First-principles data

compound  method  remark  threshold voltage shift [V]  change in thickness on adding the layer [Å]  energy relative to the crystalline oxide, normalised per cation [eV]
amorphous SiO2/largely crystalline HfO2 with an oxide layer of 50% Ge and 50% Nb  r²SCAN  a learned potential made the glass  -0.135  3.091  0.145